DFT results

Formula	Symmetry	Case	Functional	Remark	Valence band maximum below the vacuum level [eV]	measured
(110)-oriented F8 Mg1 Y2 surface	#12	slab thickness = 11.0 Å	vdW-DF-cx	-	7.75	-
(010)-oriented Al1 As2 Ga5 P4 surface	#8	slab thickness = 17.5 Å	PBEsol	-	5.23	-
YGaSe2	R-3m	(11-20) surface, 4.0 Å film	HSE06	-	5.54	-
(100)-oriented F3 Li2 Rb1 surface	#139	slab thickness = 7.7 Å	WC	-	6.76	-
(001)-oriented Ce1 Nb1 O4 surface	#88	slab thickness = 5.6 Å	r2SCAN	-	3.81	-
Sn5S6	C2/m	(110) surface, 11.8 Å film	r2SCAN	doubtful: the cells may differ in a second way, such as a distortion that only some of them made, so their differences needn't come from the stated change	5.29	-
ScCuSe2	P3m1	(11-20) surface, 11.7 Å film	HISS	-	5.83	-
HfSe3	P21/m	sheet, 3 layers	LDA	-	5.41	-
Mo5 Se8 Te2	-	neutral vacancy on the Te sublattice (site 2 of 2) in a sheet, supercell of 30 atoms	r2SCAN+rVV10	doubtful	5.31	-
(100)-oriented Al1 Bi1 O6 Sr2 surface	#87	slab thickness = 11.1 Å	r2SCAN+rVV10	-	5.95	-
(100)-oriented Cu1 O2 Rb1 surface	#15	slab thickness = 15.9 Å	r2SCAN	-	4.98	-
(100)-oriented KCO₂H surface	#63	slab thickness = 11.7 Å	WC	-	6.80	-
(010)-oriented diaspore-type HGaO₂ surface	-	slab thickness = 4.5 Å	HSE12	-	10.06	-
(100)-oriented S3 Sr1 surface	#113	slab thickness = 13.3 Å	LDA	-	5.39	-
Bi2 S2 Se1	-	2D slab	HSE06	-	6.89	-
I3 Sc1	-	Sc-site Y in a sheet, substitution level 1/8	r2SCAN+D3(BJ)-ATM	-	6.58	-
(0001)-oriented Nb2 O3 surface	#148	slab thickness = 9.6 Å	HSE06	-	5.11	-
CdS	R3m	(11-20) surface, 10.3 Å film	r2SCAN+D3(BJ)-ATM	-	6.27	CdS (P63mc): ionisation energy 7.21 eV
YPdAs	Pnma	(100) surface, 3.5 Å film	r2SCAN	-	2.41	-
(112̄0)-oriented Al3 In2 P3 Sb2 surface	#160	slab thickness = 4.2 Å	PBEsol	-	5.40	-
(010)-oriented LiC₂HO₂ surface	#2	slab thickness = 14.1 Å	SCAN	-	6.68	-
(112̄0)-oriented Ag1 Al1 S2 surface	#166	slab thickness = 12.3 Å	r2SCAN+D3(BJ)	-	6.06	-
Cu1 Ge1 O3	-	2D slab	HSE06	-	8.17	-
BaSn2Te3	Pmc21	(110) surface, 12.3 Å film	BEEF-vdW	-	4.96	-